We ran DFT (PBEsol) on the band of the rock of CH3 bonded to C (mixed with the C-C stretch of CH2 bonded to C and Si; the lower in wavenumber of 2 such; one mode per cell) at the reacting site after the step O-H* + Si(nPr)Cl3 → O-Si(nPr)Cl2* + HCl on amorphous SiO2 with 4.1 OH per nm² (1.5 nm² cell) (remark: not checked against measurements; one small patch, and a learned potential made the glass; the product may have lower forms) and found that its surface-normal component of the infrared intensity per cell is 0.4 km/mol. We ran DFT (PBEsol) on the band of the Si-H stretch of SiH bonded to three Si (one mode per cell) at the reacting site after the step Si2H5* → SiH* + SiH4(g) (at two bonded surface atoms (Si-Si2H5 and Si-H)) on Si(110) covered with hydrogen except at the reacting site (1.3 nm² supercell) (remark: not checked against measurements; the product may have lower forms; rough, from few k-points) and found that its total in-plane IR intensity per cell (both components added) is 44 km/mol.